Crystal & Symmetry & System & Method & Remark & Result \\
\hline
Al4SbAs3 & P-42m & neutral As vacancy (site 1 of 2), under +1.5% of biaxial strain in the (001) plane, 64-atom cell & r2SCAN+D4 & doubtful: the moment doesn't fit the electron count, so bands are partly filled on this k-mesh & total spin magnetic moment of the cell 0.752 μB; largest single-site spin moment (m$_{max}$) 0.034 μB \\
MnCo & P-6m2 & (11-20) surface, 3.7 Å film & DFT (PBEsol) & doubtful & density of states N(E) averaged over approximately E$_F$ ± 0.2 eV 2.295 states/eV per atom \\
GeSe & - & sheet & DFT (PBE) & - & ionization potential 4.21 eV \\
Ga2AlAs2Sb & I-4m2 & - & PET-OMat-S+D3(BJ) (machine-learned potential) & - & elastic stiffness coefficient c$_{44}$ 45.74 GPa \\
Sn$_3$HfS$_8$ & P$\bar{3}$m1, no. 164 & two-dimensional structure, 2 monolayers & r2SCAN+D3(BJ) & - & mean distance to the closest neighbouring atom 2.563 angstrom; height difference Δz between the highest and lowest atoms 8.889 angstrom; average layer-to-layer distance 5.961 angstrom \\
TiNiSi2 & Pmn21 & - & DFT-LDA & - & enthalpy of formation -0.59 eV per atom \\
CrSBr & Pmmn & sheet, 1 layer & HSE06 hybrid DFT & - & ionization potential 7.01 eV \\
HfGeO4 & I41/a & Al substituting for Ge, 1 in 4 & AM05 & - & total spin magnetic moment of the cell 0.994 μB; largest single-site spin moment (m$_{max}$) 0.104 μB \\
Zn$_6$S$_2$Se$_3$Te & Pm, no. 6 & - & HSE06@PBE & - & calculated band-gap energy 1.69 eV \\
CoMnBaAs$_2$ & I$\bar{4}$m2, no. 119 & (100)-oriented surface, 8.0 Å thick & DFT (PBE) & doubtful & density of states N(E) averaged over approximately E$_F$ ± 0.2 eV 0.523 states/eV per atom; spin polarization P close to the Fermi level 0.85 %; largest single-site spin moment (m$_{max}$) 3.407 μB \\
BiTlS$_2$ & R$\bar{3}$m, no. 166 & neutral S self-interstitial (S$_\text{i}$), 28-atom supercell at +1.5% (0001) epitaxial strain & DFT (PBE) & - & maximum displacement of a host atom from its unrelaxed position 0.755 angstrom \\
Sn$_2$In$_2$Au & Aea2, no. 41 & - & revTPSS & - & density of states N(E) averaged over approximately E$_F$ ± 0.4 eV 0.401 states/eV per atom \\
SnGeSi14 & Cm & - & PET-OMat-S (machine-learned potential) & - & bulk modulus 79 GPa \\
NiRuSi$_2$ & P2$_1$, no. 4 & (001)-oriented surface, 4.6 Å thick & DFT (PBEsol) & - & mean distance to the closest neighbouring atom 2.351 angstrom; distance between the top and bottom atomic planes of the slab 2.948 angstrom; minimum interatomic distance 2.313 angstrom \\
WNbSi$_4$ & P2$_1$/m, no. 11 & - & DFT (PBEsol) & - & enthalpy of formation -0.51 eV per atom \\
PbSnSr$_6$O$_2$ & Fm$\bar{3}$m, no. 225 & - & HSE06 hybrid DFT & - & calculated band-gap energy 0.20 eV \\
CuBi & P6$_3$/mmc, no. 194 & (11$\bar{2}$0)-oriented surface, 4.4 Å thick & DFT (PBE) & - & γ$_{surf}$ 0.44 J/m^2 \\
AlIn$_4$As$_5$ & Cm, no. 8 & - & PET-OMat-S (machine-learned potential) & - & θ$_D$ from elastic constants 254.9 K \\
KNaCl$_2$ & R$\bar{3}$m, no. 166 & (11$\bar{2}$0)-oriented surface, 10.6 Å thick & DFT-LDA & - & ionization potential 6.16 eV \\
PrSrBaSbO$_6$ & F$\bar{4}$3m, no. 216 & - & DFT (PBEsol) & doubtful: the cell and its end members may not have kept one structure & enthalpy of mixing ΔH$_{mix}$ from the Fm$\bar{3}$m end members Ba$_2$PrSbO$_6$ and Sr$_2$PrSbO$_6$ 1.461 meV per atom \\
Sn$_2$CuAu & P$\bar{3}$m1, no. 164 & - & DFT (PBEsol) & - & volume 20.3 Å^3/atom \\
ZnCd$_4$MgTe$_6$ & Cm, no. 8 & - & DFT (PBE) & - & lattice parameter a 15.30 angstrom; unit-cell parameter b 4.612 angstrom; length of lattice vector c 13.06 angstrom \\
WSSe & R3m, no. 160 & two-dimensional structure, 3 monolayers & HSE06@PBE & doubtful & ionization potential 5.81 eV \\
pyrite-type IrO$_2$ & - & (110)-oriented surface, 8.6 Å thick & vdW-DF2 & doubtful: it includes the strain energy of another functional's geometry & γ$_{surf}$ 2.04 J/m^2 \\